Computed values

ZrSnS2Se2, sheet, -1.2% biaxial strain in its plane | WC | vacuum work function: 5.92 eV
β-Sn3N4 (P63/m) | LDA | C13: 71.59 GPa | C33: 293.9 GPa | C44: 41.37 GPa
InB3N4 (Imm2) | LDA | cell volume per atom: 10.6 Å^3/atom
Sr2FeH6 (Fm-3m, #225) | r²SCAN | minimum optical phonon frequency ω_min at the Γ point (imaginary modes negative): 143.2 1/cm